{"compound": "ZnSiSb2", "space_group": "R3m", "method": "r2SCAN+SOC", "remark": "doubtful: it includes the strain energy of another functional's geometry", "enthalpy of formation [eV/atom]": 0.06}
{"compound": "HfSnO4", "space_group": "I41/amd", "method": "vdW-DF-cx", "remark": "doubtful: it includes the strain energy of another functional's geometry", "enthalpy of formation [eV/atom]": -2.51}
{"compound": "InGa3Sb4", "space_group": "Amm2", "method": "PET-OMat-S (machine-learned potential)", "enthalpy of formation [eV/atom]": -0.12}
{"compound": "Mn3Pd3SiGe2", "space_group": "P-62m", "method": "r²SCAN", "enthalpy of formation [eV/atom]": -0.48}
{"compound": "MgSn2O3", "space_group": "Cmc21", "system": "2D form, 1 monolayer", "method": "PBE+D3(BJ)", "enthalpy of formation [eV/atom]": -1.64}
{"compound": "CsRbSnCl6", "space_group": "F-43m", "method": "MACE-MPA-0 (machine-learned potential)", "enthalpy of formation [eV/atom]": -1.64}
{"compound": "Sr2HfTiO6", "space_group": "Fm-3m", "method": "SevenNet-0 (machine-learned potential)", "enthalpy of formation [eV/atom]": -3.29}
{"compound": "Mg6SiGe2", "space_group": "Immm", "method": "PBE", "remark": "doubtful: it includes the strain energy of another functional's geometry", "enthalpy of formation [eV/atom]": -0.23}
{"compound": "1T-tin disulfide", "method": "PBEsol+D3(BJ)", "enthalpy of formation [eV/atom]": -0.61, "experimental value": "formation enthalpy = -153.6 kJ/mol (298 K)"}
{"compound": "Sn3S2Se4", "space_group": "Cm", "method": "r2SCAN+D3(BJ)", "remark": "doubtful: it includes the strain energy of another functional's geometry", "enthalpy of formation [eV/atom]": -0.49}
{"compound": "tetragonal Nb4N3", "method": "PBEsol", "enthalpy of formation [eV/atom]": -1.21}
{"compound": "Nb6Si2CN3", "space_group": "Amm2", "method": "r²SCAN", "enthalpy of formation [eV/atom]": -0.48}